Simulation summary

HSE06 hybrid DFT predicts that the V_Al–Mg_Al center in wurtzite AlN (charge 0, spin 1, about Cs symmetry, nucleus: N with 3 Al at 1.89 to 1.90 Å, with the most spin) (remark: the ground state is unsure; may be spin-contaminated) has a ¹⁴N Fermi contact hyperfine constant of 13.0 MHz, a dipolar hyperfine coupling T of ¹⁴N (A∥ = A_iso + 2T) of 19.0 MHz, a ¹⁴N nuclear quadrupole coupling constant of 5.75 MHz, a η_Q of 0.01, an atomic spin population (Voronoi partitioning) of 0.856 electrons and a s-projected spin magnetization within the atom's PAW sphere of 0.020 electrons.